Calculated properties

tetragonal CaIn2Ir4Sn4 (I-42m) by DFT (PBEsol) → wavenumber of the lowest-lying optical phonon at the Brillouin zone centre (negative if imaginary) 64.71 1/cm
Cd3In2O6 (R3m), Mg substituting for In (5-fold site), 1 in 6 by PBEsol+D3 (remark: doubtful: a missing or small moment may come from starting with too little spin, or none) → net magnetic moment of the simulation cell (spin only) 0.000 Bohr magnetons, maximum local spin moment 0.000 Bohr magnetons
orthorhombic CoNiSi2Ti2 (Pmc2_1), neutral Co antisite on the Ni site, supercell of 24 atoms by HSE03 (remark: doubtful: the average over energy may be far from the value at the Fermi level itself, and can even change the other way) → DOS near E_F (about ±0.4 eV) 0.556 states/eV per atom
Os4Sb4Te3S (P1) by PET-MAD-S 1.6 (machine-learned potential) → v_t (polycrystal) 2.797 km/s, Debye temperature (elastic) 330.8 K
trigonal Ge2SiSn (P3m1), neutral Ge monovacancy (next to 3 Ge and 1 Sn), 32-atom cell, μ_i = μ_i(pure element) by DFT-LDA (remark: doubtful: it includes the strain energy of another functional's geometry) → formation enthalpy 2.37 eV
TiCoSi (P-62m) by SCAN (remark: doubtful: it includes the strain energy of another functional's geometry) → heat of formation -0.77 eV atom⁻¹
monoclinic CdO6Zn5 (Cm) by DFT (r2SCAN) → orientationally averaged effective hole mass (harmonic average) 0.496 m₀
cubic FeIrRhSc (F-43m), neutral Ir monovacancy, supercell of 32 atoms by DFT (r2SCAN) → DOS near E_F (about ±0.4 eV) 0.581 states/eV per atom, spin polarization near E_F -48.72 %, net magnetic moment of the simulation cell (spin only) 35.34 Bohr magnetons, maximum local spin moment 3.480 Bohr magnetons